Computed values

an extra Sn atom in amorphous Ni60Nb40 (relaxed from the largest voids, mean over sites) was studied in PBEsol on r2SCAN geometries (remark: not checked against measurements; a learned potential made the glass; other atoms move most in some hops), where its solution energy at the easiest hop's saddle against bulk Sn equals 1.95 eV.
Within PBEsol on r2SCAN geometries, amorphous Ru80P20 with one added Si atom (largest interstitial voids as initial sites, relaxed, arithmetic mean over sites) (remark: not checked against measurements; a learned potential made the glass; some hops end in hardly any well; other atoms move most in some hops) is found to have a solution energy at the easiest hop's saddle against bulk Si of 0.10 eV.
Within r²SCAN, an extra Sb atom in amorphous Ti37Al27C36 (relaxed from the largest voids, mean over sites) (remark: this method missed its lab check; a learned potential made the glass; other atoms move most in some hops; an estimate, as the glass settled further at some sites; single hops understate the barrier to diffusion) is found to have a solution energy at the easiest hop's saddle against bulk Sb of 2.93 eV.
Within RPBE on r2SCAN geometries, amorphous WSi2 with one added Ti atom (largest interstitial voids as initial sites, relaxed, arithmetic mean over sites) (remark: the same calculation in r2SCAN missed its lab check; a learned potential made the glass; single hops understate the barrier to diffusion) is found to have a solution energy at the easiest hop's saddle against bulk Ti of 0.14 eV.
amorphous Ni55W45 with one added Zn atom (largest interstitial voids as initial sites, relaxed, arithmetic mean over sites) was studied in PBEsol on r2SCAN geometries (remark: not checked against measurements; a learned potential made the glass; other atoms move most in some hops), where its solution energy at the easiest hop's saddle against bulk Zn equals 1.97 eV.
Within RPBE on r2SCAN geometries, amorphous Ta36Si14N50 with one added Al atom (largest interstitial voids as initial sites, relaxed, arithmetic mean over sites) (remark: the same calculation in r2SCAN missed its lab check; a learned potential made the glass; the glass settled further at some sites; an estimate, as the glass settled further at some sites; single hops understate the barrier to diffusion) is found to have a solution energy at the easiest hop's saddle against bulk Al of 1.21 eV.
Within r²SCAN, amorphous Ni50Zr50 with one added Re atom (largest interstitial voids as initial sites, relaxed, arithmetic mean over sites) (remark: not checked against measurements; a learned potential made the glass; some hops end in hardly any well; other atoms move most in some hops) is found to have a solution energy at the easiest hop's saddle against bulk Re of 1.48 eV.
Within PBEsol on r2SCAN geometries, amorphous TiN with one added Sn atom (largest interstitial voids as initial sites, relaxed, arithmetic mean over sites) (remark: the same calculation in r2SCAN missed its lab check; a learned potential made the glass; the glass settled further at some sites; an estimate, as the glass settled further at some sites; single hops understate the barrier to diffusion) is found to have a solution energy at the easiest hop's saddle against bulk Sn of 4.10 eV.